Task: estimate the Boltzmann equation in PET-MAD, on a structure that the potential relaxed and DFT didn't result for CuScSe2 (space group R3m) (temperature: 300).
Answer: off-diagonal fraction κ<sub>OD</sub>/κ<sub>L</sub> at 300 K (phonon Boltzmann transport, MLFF) 4.00 %, 4-phonon scattering normalised by total scattering for heat-transporting modes at 300 K (phonon Boltzmann equation, MLFF) 10.0 %, κ-weighted median phonon MFP (MLIP, BTE, 300 K) 46.7 nm, a-axis lattice thermal conductivity at 300 K (BTE, machine-learned potential) 3.45 W/(m·K), κ<sub>ph</sub>,b (300 K, MLIP + BTE) 3.45 W/(m·K) and lattice thermal conductivity κ<sub>L</sub> in the c direction at 300 K from the phonon BTE with a machine learning interatomic potential 2.90 W/(m·K)

Q: What does DFT-HSE06 give for GeS<sub>2</sub> (space group I-42d)?
A: The calculated band gap E<sub>g</sub> is 3.70 eV.
As measured, GeS2 (phase not stated) has a band gap of 3.4 eV.

Q: What does DFT-r2SCAN give for GaAlN2 (space group R3m) (temperature: 300, grain: 20)?
A: The r2SCAN BTE lattice thermal conductivity along c at 300 K is 122.25 W/(m·K).

Q: What does a symmetry test for piezoelectricity give for LiVO3 (space group C2/c)?
A: The maximum electromechanical coupling coefficient k_t² is 0.0 %, the piezoelectric charge coefficient d<sub>33</sub> along the direction of its maximum is 0.0 pC/N, the unsigned longitudinal piezoelectric modulus d in the c direction is 0.0 pC/N, the highest longitudinal piezoelectric stress constant is 0.00 C/m², the highest e<sub>31</sub>,f of a substrate-clamped film is 0.00 C/m² and the largest g<sub>33</sub> over all crystal orientations is 0.0 mV m/N.

Task: estimate the DFT-r2SCAN result for CdRh<sub>2</sub>O<sub>4</sub> (space group Fd-3m).
Answer: bulk elastic modulus 189 GPa

Task: estimate the DFT-HSE06 result for Al4GeO8 (space group P21).
Answer: calculated direct gap E<sub>g</sub>^dir 5.05 eV and calculated E<sub>g</sub> (with SOC) 5.05 eV

Q: What does DFT-r2SCAN give for PON (space group P4<sub>1</sub>)?
A: The ρ<sub>calc</sub> is 2.76 g cm⁻³, the energy above the convex hull of competing phases is 16 meV atom⁻¹ and the atomisation energy per atom is 4.92 eV per atom.

Q: What does r2SCAN+U give for Mg<sub>30</sub>FeVO<sub>32</sub> (space group P4/mmm)?
A: The mean free path at which the normalized cumulative κ<sub>ph</sub> reaches 0.5 at 300 K in r²SCAN+U BTE calculations is 171.5 nm and the relative weight of four-phonon processes in the scattering of heat-conducting phonons at 300 K (r2SCAN+U Boltzmann transport) is 3.6 %.